Calculations on Al(dmap)Cl2 adsorbed on Al-terminated NiAl(100) (dmap: 1-dimethylamino-2-propoxide) with rev-vdW-DF2 yield a minimum Al-Al bond length between adsorbate and surface of 2.56 Å, a shortest interfacial O–Al bond, adsorbate O to surface Al of 1.87 Å, a shortest interfacial Cl–Al bond, adsorbate Cl to surface Al of 2.36 Å, a length of the longest C-C bond within the adsorbed species of 1.53 Å, a length of the Al–O bond in the adsorbed state of 1.90 Å and a length of the C–O bond in the adsorbed state of 1.44 Å. With rev-vdW-DF2, we obtain for Al(C2H5)2Cp adsorbed on Al-terminated Ni2Al3(10-11) (remark: an adsorbate's ring lies on the surface, and has nearly left its metal; some starts fell apart, so it may be short-lived) a minimum Al-Al bond length between adsorbate and surface of 2.69 Å, a shortest interfacial C–Al bond, adsorbate C to surface Al of 2.08 Å, a length of the longest Al-C bond within the adsorbed species of 2.47 Å and a length of the longest C-C bond within the adsorbed species of 1.57 Å.